Computed values

We ran PBEsol on HSE06 geometries on Cl_C in C [Fd-3m] (charge 0, spin 3/2, about C2v symmetry, nucleus: Cl with 4 C at 1.72 to 2.05 Å, part of the defect, 2.05 Å from the atom with the most spin) (remark: the ground state is unsure) and found that its ³⁵Cl NQCC is -51.0 MHz and its atomic spin population (Voronoi partitioning) is 0.571 electrons.

When Cl on O's site next to a vacancy of O in monoclinic ZrO2 [P21/c] (charge -2, spin 1/2, on the O site with 4 Zr at a mean 2.21 Å and the O site with 3 Zr at a mean 2.09 Å, about C1 symmetry, nucleus: Cl with 3 Zr at 2.41 to 2.59 Å and 3 O at 2.67 to 2.73 Å, part of the defect, 4.38 Å from the atom with the most spin) is calculated with DD-PBE0 on HSE06 geometries, the ³⁵Cl NQCC is 8.56 MHz and the atomic spin population (Voronoi partitioning) is 0.010 electrons.

We ran DFT-HSE06 on the (H_i–Cl_C) defect complex in 4H-SiC [P6_3mc] (4H polytype, charge -1, spin 1/2, on the hexagonal site of C, about C1 symmetry, nucleus: Cl with 3 Si at 2.15 to 2.47 Å, part of the defect, 2.47 Å from the atom with the most spin) and found that its ³⁵Cl NQCC is -19.1 MHz, its EFG asymmetry (V_xx − V_yy)/V_zz is 0.66, its atomic spin population (Voronoi partitioning) is 0.020 electrons, its s-orbital spin population in the atom's PAW sphere is 0.002 electrons, its integrated p spin density inside the atomic PAW sphere is 0.010 electrons and its integrated d spin density inside the atomic PAW sphere is 0.003 electrons.

We ran PBEsol on HSE06 geometries on the (V_Al–Cl_O) defect complex in corundum (Al2O3) (charge +1, spin 1/2, about C1 symmetry, nucleus: Cl with 1 O at 1.67 Å and 2 Al at 2.55 to 2.57 Å, part of the defect, 2.26 Å from the atom with the most spin) (remark: the ground state is unsure) and found that its ³⁵Cl NQCC is -97.4 MHz and its atomic spin population (Voronoi partitioning) is 0.190 electrons.

We ran DFT-HSE06 on Cl_N in AlN (charge +1, spin 1/2, about Cs symmetry, nucleus: Cl with 4 Al at 2.28 to 2.46 Å, part of the defect, 2.46 Å from the atom with the most spin) and found that its ³⁵Cl NQCC is 5.21 MHz, its EFG asymmetry (V_xx − V_yy)/V_zz is 0.69 and its atomic spin population (Voronoi partitioning) is 0.001 electrons.